{"compound": "SiO₂ (amorphous, surface OH: 4.1 nm⁻²)", "system": "band of the O-H stretch of weakly hydrogen-bonded OH bonded to Hf and Si (one mode per cell) at the reacting site before the step O-H* + (O)2HfCl2* → (O)3HfCl* + HCl (earlier: HfCl4 binds at O-H and loses Cl as HCl, then the grafted group loses Cl as HCl to another O-H), 1.5 nm² cell", "method": "rev-vdW-DF2", "remark": "not checked against measurements; one small patch, and a learned potential made the glass", "I_IR per cell (E ⊥ surface) [km/mol]": 62}